Calculated properties

| Crystal | Symmetry | Functional | E_form [eV/atom] |
|---|---|---|---|
| B7 Gd3 Mn1 | Cmcm | r²SCAN | -0.6 |
| Br5 Ca1 Cs1 Rb2 | Immm | r²SCAN+rVV10 | -2.1 |
| Ag2 Np1 O6 Pb2 | C2/m | r²SCAN+U | -1.6 |
| Eu1 La1 Se2 | R-3m | r²SCAN+rVV10 | -2.3 |
| KTl(SeH)2 | I4/m | r²SCAN | -0.5 |
| NbVNi | Imma | r²SCAN | -0.1 |
| Ca2 N2 Rh1 | I4/mmm | r²SCAN | -0.7 |
| Al1 Cu2 Ni5 | Pbam | r²SCAN | -0.1 |
| ordered Ta₀.₅Nb₀.₅C | P4/mmm | r²SCAN | -0.7 |
| H9 K1 Mn1 Na1 | Pnma | r²SCAN | -0.2 |
| Y4RhInGe4 | C2/m | r²SCAN | -0.9 |
| ordered Hf₀.₂Ti₀.₈Rh | P4/mmm | r²SCAN | -0.8 |